Computed values

crystal	system	functional	remark	result
reduced-density amorphous InGaZnO4 (ρ = 5.53 g cm⁻³)	O atom (bonded to 1 In and 2 Ga at 1.83 to 2.08 Å), defect-free, quenched sample 4	LAK on r²SCAN geometries	such values missed their lab check; a learned potential made the glass	¹⁷O quadrupolar coupling constant C_Q 5.10 MHz
Si-substituted Pbca Hf0.5Zr0.5O2 (antipolar orthorhombic), Si/(all cations) = 6.25%	clamped to the polar phase's (001) plane at +2% biaxial strain, in its own lowest orientation, one quasi-random Hf15Zr15Si2O64 cell	r²SCAN+rVV10	not checked against measurements	pseudocubic lattice parameter, shortest axis 4.916 Å; intermediate-length cell edge in the pseudocubic setting 5.123 Å; largest of the three pseudocubic cell lengths 5.400 Å
gaseous RuCl2(OH)⁻	quintet, anion of: dichloro(hydroxo)ruthenium	ωB97M-V//ωB97X-D3(BJ)	the singlet is spin-contaminated, so the true gap may differ much	singlet–quintet electronic energy gap, E(singlet) − E(quintet) 0.47 eV
Si	Mn_i, charge +1, spin 2, about C3v symmetry, nucleus: Si with 4 Si at 2.35 to 2.36 Å, 4.75 Å from the atom with the most spin	DD-PBE0 on HSE06 geometries	the isotropic part lacks core polarization	A_iso(²⁹Si) 2.73 MHz; A_dip(²⁹Si) (A∥ = A_iso + 2A_dip) -0.26 MHz